According to DFT (PBEsol), monoclinic MnFe₂ [C2/m] has a shortest center-to-vertex distance in the Mn coordination polyhedron of 2.441 angstrom and a maximum first-shell bond length around manganese of 2.457 angstrom.